At the vdW-DF-cx level, a neutral carbon interstitial defect in GaIn2Mg6 (space group P-62m, no. 189) (27-atom supercell) (remark: doubtful) shows a DOS near E_F (about ±0.4 eV) of 0.351 states/eV per atom.

At the MN15-L level, substitutional manganese on the ruthenium site in B2IrLaRu (space group I-4m2, no. 119) (20% Mn-doped) shows a DOS near E_F (about ±0.4 eV) of 0.430 states/eV per atom.

At the DFT (r2SCAN) level, PtTe4Y5 (space group Fmmm, no. 69) shows a DOS near E_F (about ±0.4 eV) of 0.562 states/eV per atom.

According to hybrid DFT (HSE06), BaCaCuBiO5 (space group P4mm) (remark: doubtful) has a DOS near E_F (about ±0.4 eV) of 0.104 states/eV per atom.

At the DFT-LDA level, Fe3TaV2 (space group P4/mmm, no. 123) shows a DOS near E_F (about ±0.4 eV) of 1.052 states/eV per atom.

According to DFT (r2SCAN), SnZr2 (space group I4/mmm, no. 139) (remark: doubtful: the average over energy may be far from the value at the Fermi level itself, and can even change the other way) has a DOS near E_F (about ±0.4 eV) of 0.697 states/eV per atom.

At the DFT (PBEsol) level, Pd substituting for Pt in Pt3Bi2Se2 (space group I213) (1 in 12) shows a DOS near E_F (about ±0.4 eV) of 0.272 states/eV per atom.

According to DFT (r2SCAN), substitutional iron on the aluminum site (site 2 of 5) in Al5Ni3PtRu (space group P4mm, no. 99) (substituted fraction x = 1/20) has a DOS near E_F (about ±0.4 eV) of 0.409 states/eV per atom, a degree of spin polarisation around E_F of -14.75 %, a total spin magnetic moment of the cell of 5.442 Bohr magnetons and a highest spin moment of any atom of 3.156 Bohr magnetons.

At the hybrid DFT (HSE06) level, Pd2NiGe4 (space group C2/m) shows a DOS near E_F (about ±0.4 eV) of 0.314 states/eV per atom.

At the r²SCAN+SOC level, Ta substituting for Nb (site 3 of 3) in Nb3Si5C8 (space group P3m1) (8.33% Ta) shows a DOS near E_F (about ±0.4 eV) of 0.321 states/eV per atom.

At the hybrid DFT (HSE06) level, Ba3InO9Sb2 (space group P-3m1, no. 164) shows a DOS near E_F (about ±0.4 eV) of 0.046 states/eV per atom, a VRH shear modulus G of 83.40 GPa, a polycrystalline Young's modulus (Hill) of 209.6 GPa, a C11 of 255.3 GPa, a C12 of 88.79 GPa and a C13 of 88.05 GPa.

At the r²SCAN+SOC level, substitutional mercury on the aluminum site (3-fold site) in D011 Al3Ni (substituted fraction x = 1/24) shows a DOS near E_F (about ±0.4 eV) of 0.282 states/eV per atom.